Calculated properties

Ag6Au3Cu (space group C2) by MACE-MPA-0 (machine-learned potential) => heat of formation -0.01 eV atom⁻¹
Nb2Zr3N5 (space group C2/m) by r2SCAN+SOC => volume 11.6 A^3/atom
Pt2Sn3S10 (space group C2/m) by r2SCAN+rVV10 => volume 21.9 A^3/atom
InPu(110) (space group P4/mmm), film thickness 11.0 Å by LDA => mean density of states in a window of roughly ±0.2 eV centred on EF 3.079 states/eV per atom, spin polarization P close to the Fermi level 80.60 %, maximum atom-resolved spin moment 5.060 μ_B
WTa3 (space group P4/mmm) by r2SCAN => mean density of states in a window of roughly ±0.4 eV centred on EF 1.038 states/eV per atom, isotropic shear modulus μ (Hill approximation) 74.26 GPa, Hill-averaged Young's modulus 201.0 GPa, Hill-averaged Poisson ratio 0.353, longitudinal sound velocity vl (polycrystalline) 4.345 km/s, transverse elastic wave velocity in the polycrystal 2.069 km/s
Ga2Ti6C (space group P4/mmm), niobium substituting for titanium (Nb_Ti) (12-fold site), sublattice concentration 1/24 by r2SCAN => mean density of states in a window of roughly ±0.4 eV centred on EF 0.922 states/eV per atom
TiHf2N2O3 (space group Amm2) by PBEsol => volume 13.1 A^3/atom
W4B3, (010) film, about 8 Å thick, with Cr for the outermost W by PBEsol => mean NN distance 2.012 Å, thickness between the outermost atoms 6.238 Å, nearest-neighbour distance from a substitution site to the rest of the slab 2.015 Å